DFT results

Compound & Space group & Theory & Result \\
\hline
GaSbNP & P3m1, trigonal & PET-OMAD-S (machine-learned potential) & G$_{Hill}$ 26.10 GPa; Hill-averaged Young's modulus 69.50 GPa; elastic tensor component C$_{11}$ 118.8 GPa; elastic tensor component C$_{12}$ 62.23 GPa; elastic tensor component C$_{13}$ 35.17 GPa; elastic tensor component C$_{33}$ 117.9 GPa \\
CsTlTiF$_6$ & P312, trigonal & PET-MAD-S 1.6 (machine-learned potential) & G$_{Hill}$ 6.33 GPa; Hill-averaged Young's modulus 16.96 GPa; elastic tensor component C$_{11}$ 39.72 GPa; elastic tensor component C$_{12}$ 30.11 GPa; elastic tensor component C$_{13}$ 10.90 GPa; elastic tensor component C$_{33}$ 13.85 GPa \\
Cd2HgSe2Te & Cm & PET-OMAD-S (machine-learned potential) & G$_{Hill}$ 13.72 GPa; Hill-averaged Young's modulus 37.47 GPa; Poisson's ratio (Hill) 0.365; longitudinal wave speed c$_L$ in a polycrystal 3.155 km/s; isotropic aggregate V$_S$ 1.452 km/s; θ$_D$ from elastic constants 156.3 K \\
TaNbMo & Imma, orthorhombic & SevenNet-0 (machine-learned potential) & G$_{Hill}$ 36.38 GPa; Hill-averaged Young's modulus 102.8 GPa; Poisson's ratio (Hill) 0.414; longitudinal wave speed c$_L$ in a polycrystal 4.690 km/s; isotropic aggregate V$_S$ 1.800 km/s; θ$_D$ from elastic constants 230.9 K \\
TiTa$_2$Pt & Ama2, orthorhombic & PET-OMAD-S (machine-learned potential) & G$_{Hill}$ 98.47 GPa; Hill-averaged Young's modulus 253.8 GPa; Poisson's ratio (Hill) 0.288; longitudinal wave speed c$_L$ in a polycrystal 4.649 km/s; isotropic aggregate V$_S$ 2.535 km/s; θ$_D$ from elastic constants 331.4 K \\
LaLuTa$_2$O$_8$ & C2, monoclinic & SevenNet-l3i5 (machine-learned potential) & G$_{Hill}$ 59.26 GPa; Hill-averaged Young's modulus 155.9 GPa; maximum phonon frequency at Γ (simulation cell) 786.3 cm⁻¹; mixing energy relative to LuTaO$_4$ and LaTaO$_4$ in the C2/c structure 21.76 meV per atom; Poisson's ratio (Hill) 0.316; longitudinal wave speed c$_L$ in a polycrystal 5.076 km/s \\
Cu$_2$HgGeS$_3$Te & Cm, monoclinic & PBEsol & G$_{Hill}$ 25.54 GPa; Hill-averaged Young's modulus 68.34 GPa; maximum phonon frequency at Γ (simulation cell) 347.4 cm⁻¹; Poisson's ratio (Hill) 0.338; longitudinal wave speed c$_L$ in a polycrystal 4.150 km/s; isotropic aggregate V$_S$ 2.054 km/s \\
Na$_2$CdBr$_4$ & Cmmm, orthorhombic & PBEsol & G$_{Hill}$ 9.05 GPa; Hill-averaged Young's modulus 22.69 GPa; Poisson's ratio (Hill) 0.254; longitudinal wave speed c$_L$ in a polycrystal 2.646 km/s; isotropic aggregate V$_S$ 1.520 km/s \\
BaSr$_3$Mg$_2$Sb$_2$As$_2$ & Cm, monoclinic & MACE-MPA-0 (machine-learned potential) & G$_{Hill}$ 18.61 GPa; Hill-averaged Young's modulus 47.05 GPa; maximum phonon frequency at Γ (simulation cell) 226.2 cm⁻¹; mixing energy relative to BaSr$_3$Mg$_2$Sb$_4$ and BaSr$_3$Mg$_2$As$_4$ in the Cm structure -4.450 meV per atom; Poisson's ratio (Hill) 0.264; longitudinal wave speed c$_L$ in a polycrystal 3.688 km/s \\
ZrRu$_2$Zn & P4/mmm, tetragonal & SevenNet-0 (machine-learned potential) & G$_{Hill}$ 32.08 GPa; Hill-averaged Young's modulus 90.06 GPa; elastic tensor component C$_{11}$ 200.1 GPa; elastic tensor component C$_{12}$ 130.8 GPa; elastic tensor component C$_{13}$ 131.8 GPa; elastic tensor component C$_{33}$ 214.3 GPa \\
PtGeS & P2$_1$3, cubic & PET-MAD-S 1.6 (machine-learned potential) & G$_{Hill}$ 76.86 GPa; Hill-averaged Young's modulus 195.7 GPa; elastic tensor component C$_{11}$ 273.9 GPa; elastic tensor component C$_{12}$ 78.42 GPa; elastic tensor component C$_{44}$ 65.40 GPa; maximum phonon frequency at Γ (simulation cell) 332.6 cm⁻¹ \\
MgPb$_2$Fe$_2$S$_5$ & R3m, rhombohedral & PET-OMat-S (machine-learned potential) & G$_{Hill}$ 28.55 GPa; Hill-averaged Young's modulus 74.16 GPa; elastic tensor component C$_{11}$ 87.28 GPa; elastic tensor component C$_{12}$ 41.89 GPa; elastic tensor component C$_{13}$ 47.78 GPa; elastic tensor component C$_{33}$ 108.7 GPa \\